First-principles data

At the r²SCAN+rVV10 level, polar orthorhombic (Pca21) Hf0.5Zr0.5O2 with La on 6.25% of the cation sites and compensating vacancies on 1.56% of the O sites ((111) film at +2% biaxial strain, one quasi-random Hf15Zr15La2O63 cell, uniform polarization reversal with the polar and spacer layers swapping roles) shows a saddle-point volume per cation site of 34.84 Å^3 and a calculated electronic band gap (at the transition state) of 3.9 eV. According to ωB97M-V//ωB97X-D3(BJ), dissociative electron attachment to gas-phase Pt(CO)2(PF3) producing Pt(CO)(PF3)⁻ and CO (remark: not checked against measurements) has a 0 K thermochemical threshold energy of 0.19 eV. At the r²SCAN+rVV10 level, Zn single atom on freestanding 1H-MoS2 (monolayer) with a 21.8° tilt grain boundary of 5-7 dislocation cores and Mo-Mo bonds (remark: not checked against measurements; leaving the opening costs more) shows a permeation barrier across the sheet, referenced to the landing site of 0.85 eV. According to scalar-relativistic ωB97M-V, the Li–In pair (neutral atoms, isolated) (lowest state found, E(AB) − E(A) − E(B)) (remark: not checked against measurements) has an interaction energy at a separation of 2.4 Å of -0.542 eV. According to ωB97M-V//ωB97X-D3(BJ), the gas-phase dissociation GaMe(OH)⁺ → GaMe⁺ + OH (remark: not checked against measurements) has a reaction energy for dissociation at 0 K of 3.96 eV. According to ωB97M-V//r²SCAN+rVV10, the reaction Sc* + 3 F* + 2 Sn(acac)2(g) → Sc vacancy + ScF(acac)2(g) + 2 SnF(acac)(g) at a top Sc atom (originally bonded to 6 F) on ScF3(100) surface at a six-coordinate site (surface area of 1.62 nm² per cell) (remark: r2SCAN+rVV10 missed its lab check on which materials etch; includes a rearrangement of the surface; the vacancy's form may be peculiar to r2SCAN+rVV10) has an overall energy of reaction per atom etched of 2.97 eV. According to LAK on r²SCAN geometries, an O atom (neighbours Zn at 1.96 Å (which has 4 O), In at 2.09 Å (6 O), In at 2.17 Å (3 O), In at 2.55 Å (6 O); 4.23 Å from the defect) at an O vacancy holding one H (charge 0; as H on metal; the missing O was bonded to 2 In, 1 Ga and 1 Zn; nearest metals Ga at 2.0 Å, In at 2.1 Å, In at 2.2 Å, Zn at 2.4 Å and In at 3.4 Å) in amorphous In-Ga-Zn-O (In:Ga:Zn = 5:1:3) (remark: a learned potential made the glass; this form is never the stable one in HSE06) has an atomic s spin population ρ_s in the PAW sphere of 0.003 electrons and a p-orbital spin population in the atom's PAW sphere of 0.054 electrons. According to DFT (r2SCAN), lithium fluoride (110) in Fm-3m (bulk cleaved between layers separated by 1.41 Å, 15.5 Å slab with Li and F in each outermost layer, after relaxation in the 1×1 cell, F lying 1.36 Å inward of the outermost atom) has a z − z_bulk (z along the outward surface normal) of 0.02 angstrom, an in-plane displacement from the bulk position of 0.00 angstrom, a Bader effective charge Q of -0.91 e and a closest F-Li contact of 1.88 angstrom. At the LAK on r²SCAN geometries level, an In atom (bonded to 5 O and 1 H; to 6 O without the defect; 2.21 Å from the defect) at an O vacancy holding one H (charge -1; as H on metal; the missing O was bonded to 2 In, 1 Ga and 1 Zn; nearest metals Ga at 1.8 Å, Zn at 1.9 Å, In at 2.3 Å, In at 3.5 Å and In at 3.6 Å) in amorphous InGaZnO4 quenched at 270 K/ps (remark: such values missed their lab check, which had only other elements; a learned potential made the glass; metals trap two of the electrons, and in HSE06 such forms are almost never as stable as charge +1; includes a lasting rearrangement of the glass) shows a ¹¹⁵In quadrupolar coupling constant C_Q of 200 MHz. At the hybrid DFT (HSE06) level, interstitial manganese diffusion in wurtzite gallium nitride (path: the lowest for long-range travel within one plane, charge +2) (remark: a rival form or path lies close; the supercell may bias an open shell's anisotropy; not checked against measurements) shows a slope of migration energy vs. tensile biaxial strain in the (001) plane of 77 meV/%, a lowest (signed) strain coefficient of the migration energy among orientations, under uniaxial tension along [100] of 24 meV/% and a largest (most positive) strain coefficient of the migration energy among orientations, under uniaxial tension along [100] of 30 meV/%. At the PBE0-D3(BJ) level, gaseous AlMe3(PH3) shows an electric dipole moment of 3.48 D, an energy of the highest-lying occupied molecular orbital of -7.05 eV, a calculated E_LUMO − E_HOMO of 6.47 eV, a vibrational zero-point energy of 348.3 kJ/mol, a S°(298 K) of 424 J/(mol K) and a harmonic vibrational frequency of the most intense IR band of 705 cm^-1. According to PBEsol with a finer k-mesh on r²SCAN+rVV10 geometries, a shorted capacitor of polar (Pca21) Hf0.5Zr0.5O2 (001) between Ti-ended TiN(111) electrodes (8 cation planes thick, ordered alloy, rock-salt TiN strained to fit the film, abrupt single-domain model, polarization counted from cubic fluorite, with 1/2 N added for each outermost cation at its top interface, polarized away from the top interface) (remark: not checked against measurements; the film became distorted at an interface; the reference film became distorted at an interface; includes any change in the interface's reconstruction) has an uncorrected E_form relative to the stoichiometric interface, with the nitrogen chemical potential set by N2 at 0 K of -3.51 eV per N added. According to DFT (r2SCAN), Al in Fm-3m (in shear on (111) along [1-10], other stresses relaxed) has a strain perpendicular to the slip plane at a shear strain of 1.4% of 0.0 %, a strain perpendicular to the slip plane at a shear strain of 3.5% of 0.1 %, a strain perpendicular to the slip plane at a shear strain of 7% of 0.5 %, a strain perpendicular to the slip plane at a shear strain of 10.5% of 1.1 % and a strain perpendicular to the slip plane at a shear strain of 14% of 1.9 %. According to r²SCAN with spin–orbit coupling + Boltzmann transport with a constant mean free path, Heusler Ni2TaAl (cell and coordinates from the r²SCAN meta-GGA) (remark: not checked against measurements; the lattice has imaginary phonons at 295 K in one or more functionals) has a [ρ(B) − ρ(0)]/ρ(0) (orbital, B ⊥ J, mean of three axes, Bλ = 100 T nm) of 0.56 %, a [ρ(B) − ρ(0)]/ρ(0) (orbital, B ⊥ J, mean of three axes, Bλ = 1000 T nm) of 34 %, a longitudinal Lorentz-force magnetoresistance Δρ/ρ_0 (three-axis mean, B × mean free path = 100 T nm) of 0.19 % and a longitudinal Lorentz-force magnetoresistance Δρ/ρ_0 (three-axis mean, B × mean free path = 1000 T nm) of 4.2 %. According to optB88-vdW//rev-vdW-DF2, Al(CH3)2(ads) on Al3Ta(110) with Al termination (remark: the same calculation in rev-vdW-DF2 missed its lab check) has a formation energy referenced to solid Al and gas-phase CH4 and H2 of 0.55 eV. According to transition-state theory on r²SCAN+rVV10, the reaction [C4H9S]* + Hf(OtBu)4 → OtBu* + [C4H9S]Hf(OtBu)3 (Hf(OtBu)4 = tetrakis(tert-butoxo)hafnium) at a full inhibitor layer of butanethiol (bound by BuSH → C4H9S* + ½ H2; 5.7 per nm²), less one molecule per cell, on Ru (0001), bare (1.57 nm² supercell, gas pressure 10 Pa) (remark: not checked against measurements; a surface atom is drawn up, over an unknown barrier; an inhibitor lifts off the surface, over an unknown barrier; from a constrained structure, not a true saddle; the final products' energy is unknown; with estimated vibrations) has a log10 of the net rate per site in s⁻¹ at 150 °C, for this reaction in the absence of competing ones of -70.3, a log10 of the net rate per site in s⁻¹ at 250 °C, for this reaction in the absence of competing ones of -57.9 and a log10 of the net rate per site in s⁻¹ at 350 °C, for this reaction in the absence of competing ones of -49.4. At the optB88-vdW//rev-vdW-DF2 level, Mo(CH2CHCH2)Cp(CO)2 adsorbed on Mo(111) (remark: the same calculation in rev-vdW-DF2 missed its lab check on binding energies; some starts fell apart, so it may be short-lived) shows a Gibbs adsorption energy within the harmonic approximation at 200 °C and 10 Pa of -2.18 eV, a Gibbs adsorption energy within the harmonic approximation at 300 °C and 10 Pa of -1.84 eV and a Gibbs adsorption energy within the harmonic approximation at 400 °C and 10 Pa of -1.51 eV. At the rev-vdW-DF2 level, substitutional Ru on the Ni site 4.4 Å below the Ni-terminated δ-Ni2Si(100) surface (axes chosen so that b < a < c) (remark: this method missed its lab check on pure metals; the clean slab may be magnetic) shows a substitution energy of Ru for Ni relative to solid Ru and ferromagnetic bulk Ni of 0.28 eV. At the r²SCAN molecular dynamics level, one impact of a neutral 14.3 eV Xe atom on clean (111)-oriented platinum surface (θ_i = 45° from the normal, impact parameters b_1 = 1.59 Å and b_2 = 1.69 Å (both top-layer Pt), T_s = 0 K, depth = 0 at the topmost host atom, negative above) (remark: one trajectory, not a mean) shows a ΔPE at 83.9 fs of 4.50 eV, a ΔPE at 91.2 fs of 4.43 eV, a ΔPE at 130.7 fs of 3.99 eV, a ΔPE at 168.8 fs of 3.24 eV, a ΔPE at 224.5 fs of 3.82 eV and a ΔPE at 261.6 fs of 3.34 eV. At the r²SCAN+rVV10 level, the reaction Si-O + NH3 → Si-NH2 + H-O of one molecule with one Si-O bond in organosilicate glass (SiCOH) with two methyl groups to three Si (modelled as Si27C18O45H54) (at one 1.63 Å bond picked as typical, with the attacked Si bonded to 3 O and 1 C, and the leaving O to 2 Si at an angle of 148° to the bond) (remark: this method missed its lab check on reaction energies; the glass is a bond-switching model) shows an energy change on reaction, starting from the free gas and the gas-free glass (negative when favoured) of 0.57 eV. At the hybrid DFT (HSE06) level, CaGa in Cmcm (r²SCAN geometry, a < c < b setting) (remark: the lattice has imaginary phonons at 295 K in one or more functionals) shows an areal ballistic conductance for transport normal to the (001) plane of 0.283 ×10¹⁵ S/m², an areal ballistic conductance for transport normal to the (100) plane of 0.608 ×10¹⁵ S/m², an areal ballistic conductance for transport normal to the (010) plane of 0.212 ×10¹⁵ S/m², an areal ballistic conductance for transport normal to the (110) plane of 0.585 ×10¹⁵ S/m², an areal ballistic conductance for transport normal to the (101) plane of 0.482 ×10¹⁵ S/m² and an areal ballistic conductance for transport normal to the (011) plane of 0.297 ×10¹⁵ S/m². At the scalar-relativistic CCSD(T) level, the Cr–Pt pair (neutral atoms, isolated) (lowest state found, E(AB) − E(A) − E(B)) (remark: not checked against measurements; lacks spin-orbit coupling, which matters here) shows an interaction energy at a separation of 1.6 Å of 5.062 eV. According to r²SCAN on HSE06 geometries, the (N(O)–N(O)) defect complex in α-alumina in R-3c (charge +1, spin 1/2, about C1 symmetry, nucleus: Al with 5 O at 1.84 to 1.98 Å and 1 N at 2.00 Å, 2.83 Å from the atom with the most spin) has a ²⁷Al C_Q of 2.66 MHz and a Voronoi spin population of the atom of 0.032 electrons. According to RPA+rSE@PBEsol//r²SCAN+rVV10, α-cristobalite SiO2(101) with 4.9 NH2 per nm² and adsorbed HCl (molecular adsorption, coverage 0.61 nm⁻²) (remark: not checked against measurements; the surface is metastable, as it has a lower form; at best metastable, as a reacted form is lower in r2SCAN+rVV10) has an adsorption energy, negative when adsorption is favourable of -0.40 eV.